First-principles data

GGA-PBEsol gives Fe<sub>3</sub>Pt(0001) surface (P6<sub>3</sub>/mmc, #194) (6.4 Å slab) a net magnetization of 2.2 μB/atom. HISS predicts that the (10-11) surface of Ga2Al3 (R-3m) (7.5 Å film) (remark: doubtful) has an electronic density of states near the Fermi level (within about 0.2 eV) of 0.260 states/eV per atom. r²SCAN gives CrAg<sub>8</sub>(001) surface (I4/mmm, #139) (4.1 Å slab) a net magnetization of 0.5 μB/atom. r²SCAN+rVV10+SOC gives CrClBr2 (C2/m) a net magnetization of 0.8 μB/atom. HSE06+D3(BJ) predicts that Sb<sub>Sn</sub> in NbV<sub>2</sub>Sn<sub>2</sub>S<sub>10</sub> (P-3m1, #164) (sublattice concentration 1/6) has an electronic density of states near the Fermi level (within about 0.4 eV) of 0.255 states/eV per atom, a near-E<sub>F</sub> spin polarization of 51.50 %, a net μ<sub>spin</sub> per cell of 7.559 Bohr magnetons and a largest atomic spin magnetic moment of 1.185 Bohr magnetons. HSE predicts that the (100) surface of Ag2InGaTe4 (I-42m) (15.7 Å film) has a mean distance to the closest neighbouring atom of 2.718 Å, an extent of the slab's atomic coordinates along the surface normal of 15.47 Å and a smallest interatomic separation of 2.642 Å. BEEF-vdW predicts that Ge substituting for Ga (site 2 of 5) in ZnIn4Ga5 (P1) (1 in 15) (remark: doubtful: it includes the strain energy of another functional's geometry) has a substitution energy E<sub>sub</sub> of 0.2 eV. GGA-PBEsol predicts that a (11-20) surface slab of CoCuSn<sub>4</sub> (approximately 9 Å thick, {110} in cubic notation, with silver replacing the outermost tin) has a net magnetization of 0.1 μB/atom. PET-OMat-S (machine-learned potential) gives Au<sub>2</sub>Sb(0001) surface (P6<sub>3</sub>/mmc, #194) (17.1 Å slab) a specific surface energy of 0.9 J/m^2. GGA-PBEsol predicts that Li2AuSn2 (I41/amd) has a formation energy per atom of -0.5 eV per atom. DFT-LDA gives MoPdSe<sub>4</sub> (P2<sub>1</sub>/c, #14) an electronic density of states near the Fermi level (within about 0.4 eV) of 0.600 states/eV per atom. HSE gives Au<sub>Pt</sub> in PtN<sub>2</sub>O<sub>2</sub> (R-3m, #166) (sublattice concentration 1/7) a calculated E<sub>gap</sub> (HOMO-LUMO) of 1.068 eV, a net μ<sub>spin</sub> per cell of 1 Bohr magnetons and a largest atomic spin magnetic moment of 0.360 Bohr magnetons.